Calculated properties

Q: What does rev-vdW-DF2 give for CH₃OH* on hfac-precovered Ru(0001) (1.3 hfac/nm²) (1.59 nm² cell, hfac: hexafluoroacetylacetonate) (remark: this method missed its lab check on clean surfaces; the clean surface's cell may differ in width)?
A: The change in E_ads with respect to the pristine surface (positive = less strongly bound) is -0.43 eV.

Q: What does optB88-vdW//rev-vdW-DF2 give for CH₃C-precovered Ir(111) (6.2 CH₃C per nm²) with adsorbed Ir(CO)₃ (1.61 nm² cell) (remark: the same calculation in rev-vdW-DF2 missed its lab check on clean surfaces; the clean surface's cell may differ in width)?
A: The change in E_ads with respect to the pristine surface (positive = less strongly bound) is 0.70 eV.

Task: estimate the optB88-vdW//rev-vdW-DF2 result for CO₂ on Rh(211) with 7.5 preadsorbed O atoms per nm² (1.07 nm² cell) (remark: the same calculation in rev-vdW-DF2 missed its lab check on clean surfaces; it binds differently on the clean surface).
Answer: change in E_ads with respect to the pristine surface (positive = less strongly bound) 0.29 eV

Task: estimate the r2SCAN+rVV10//rev-vdW-DF2 result for SiH3N(CH3)2 adsorbed on Ni/Si-terminated NiSi(111) precovered with 1.3 iPr-amd per nm² (1.54 nm² cell, iPr-amd: N,N'-diisopropylacetamidinate) (remark: the same calculation in rev-vdW-DF2 missed its lab check on clean surfaces; an adsorbed state may be short-lived; it may split as it lands; the clean surface's cell may differ in width).
Answer: change in E_ads with respect to the pristine surface (positive = less strongly bound) 0.56 eV

Q: What does optB88-vdW//rev-vdW-DF2 give for SiH₂Cl₂ adsorbed on Si-terminated CoSi₂(111) with 3.4 EtCp groups per nm² adsorbed beforehand (1.49 nm² cell) (remark: the same calculation in rev-vdW-DF2 missed its lab check on clean surfaces; the layer has a lower arrangement that the search missed; the clean surface's cell may differ in width)?
A: The change in E_ads with respect to the pristine surface (positive = less strongly bound) is -0.10 eV.

Q: What does RPBE//rev-vdW-DF2 give for Al(CH3CH(CH2)CH3)3 adsorbed on Al/Sc-terminated Al3Sc(111) precovered with 3.4 N(CH3)2 per nm² (2.03 nm² cell) (remark: the same calculation in rev-vdW-DF2 missed its lab check on clean surfaces; it binds differently on the clean surface)?
A: The change in E_ads with respect to the pristine surface (positive = less strongly bound) is 0.10 eV.

Task: estimate the r2SCAN+rVV10//rev-vdW-DF2 result for Mo((CH3)3CN)2(N(CH3)2)2 adsorbed on Mo(321) precovered with 7.8 O per nm² (1.67 nm² cell) (remark: the same calculation in rev-vdW-DF2 missed its lab check on clean surfaces; the layer rearranges into a higher form than its reference, and a lower one may exist; it may split as it lands; an adsorbed state may be short-lived).
Answer: change in E_ads with respect to the pristine surface (positive = less strongly bound) 2.06 eV

Q: What does RPBE//rev-vdW-DF2 give for Cu(dmap) adsorbed on Al-terminated θ-CuAl2(001) precovered with 10.9 O per nm² (1.83 nm² cell, dmap: 1-dimethylamino-2-propoxide) (remark: the same calculation in rev-vdW-DF2 missed its lab check on clean surfaces; the surface itself rearranges; the layer rearranges into a lower form than its reference; the clean surface's cell may differ in width; it binds differently on the clean surface)?
A: The change in E_ads with respect to the pristine surface (positive = less strongly bound) is 0.01 eV.

Q: What does rev-vdW-DF2 give for Ti(N(CH3)2)2Cl2 adsorbed on Si-terminated C54-TiSi2(111) precovered with 8.8 Si per nm² (1.82 nm² cell) (remark: this method missed its lab check on clean surfaces; the search may have missed a lower arrangement of the layer; the clean surface's cell may differ in width; it binds differently on the clean surface)?
A: The change in E_ads with respect to the pristine surface (positive = less strongly bound) is 0.88 eV.

Task: estimate the r2SCAN+rVV10//rev-vdW-DF2 result for N(CH₃)₂-precovered (3.9 nm⁻²), Si-terminated NbSi₂(101̄2) with adsorbed SiH₂Cl₂ (1.53 nm² cell) (remark: the same calculation in rev-vdW-DF2 missed its lab check on clean surfaces; an adsorbed state may be short-lived; it may split as it lands; it binds differently on the clean surface).
Answer: change in E_ads with respect to the pristine surface (positive = less strongly bound) 0.56 eV

Task: estimate the optB88-vdW//rev-vdW-DF2 result for N(CH₃)₂-precovered (3.7 nm⁻²), Si-terminated Mo₃Si(110) with adsorbed SiH₃SiH₂SiH₂ (1.35 nm² cell) (remark: the same calculation in rev-vdW-DF2 missed its lab check on clean surfaces; the layer rearranges into a higher form than its reference, and a lower one may exist; an adsorbate has partly split; the search may have missed a lower arrangement of the layer).
Answer: change in E_ads with respect to the pristine surface (positive = less strongly bound) 0.26 eV

Task: estimate the optB88-vdW//rev-vdW-DF2 result for SiH₃SiHSiH₃ adsorbed on the Co/Si-terminated (100) surface of CoSi precovered with 1.3 iPr-amd per nm² (1.56 nm² cell, iPr-amd: N,N'-diisopropylacetamidinate) (remark: the same calculation in rev-vdW-DF2 missed its lab check on clean surfaces; the clean surface's cell may differ in width).
Answer: change in E_ads with respect to the pristine surface (positive = less strongly bound) 0.73 eV

Q: What does RPBE//rev-vdW-DF2 give for IrCl₃ on Si-terminated IrSi(011) (cell axes b < a < c) pre-covered with 7.6 Cl/nm² (1.57 nm² cell) (remark: the same calculation in rev-vdW-DF2 missed its lab check on clean surfaces; the layer rearranges into a higher form than its reference, and a lower one may exist; an adsorbed state may be short-lived; a bond is so stretched that an adsorbate may be little more than its pieces; it may split as it lands)?
A: The change in E_ads with respect to the pristine surface (positive = less strongly bound) is 3.15 eV.

Q: What does rev-vdW-DF2 give for Si2Cl6 adsorbed on Si-terminated tetragonal MoSi2(112) precovered with 3.0 (Cp) per nm² (1.65 nm² cell) (remark: this method missed its lab check on clean surfaces; the search may have missed a lower arrangement of the layer; the clean surface's cell may differ in width)?
A: The change in E_ads with respect to the pristine surface (positive = less strongly bound) is -0.03 eV.